Simulation summary

When the reaction Si3H8(g) → Si2H5* + SiH3* (dissociative adsorption) at two neighbouring atoms of a step's edge (bare Si and bare Si) on stepped Si(001)-(2×1) with nonrebonded SB steps, H-terminated except at the reaction site (4.73 nm² cell) is calculated with transition-state theory on r2SCAN+rVV10 (remark: this method missed its lab check on barriers; a spin crossing wasn't calculated), the log10 of the rate constant of crossing the barrier in s⁻¹ (from the adsorbed state, 800 °C) is 9.2 and the log10 of the rate constant of crossing the barrier in s⁻¹ (from the adsorbed state, 1000 °C) is 9.6. We ran transition-state theory on r2SCAN+rVV10 on the reaction O-Zr(NMe2)3* + NH3 → O-Zr(NH2)(NMe2)2* + HNMe2 (co-reactant's ligand exchange; following O-H* + Zr(NMe2)4 → O-Zr(NMe2)3* + HNMe2; the grafted Zr is bonded to one O and one OH of the surface) on silanol-terminated SiO2(101) in the α-cristobalite structure, αOH = 4.9 OH/nm² (single silanols only) (1.63 nm² cell) (remark: this method missed its lab check on barriers; a barrierless path may exist; a lower path may exist) and found that its log10 of the rate constant of crossing the barrier in s⁻¹ (from the adsorbed state, 300 °C) is 3.5 and its log10 of the rate constant of crossing the barrier in s⁻¹ (from the adsorbed state, 400 °C) is 4.8.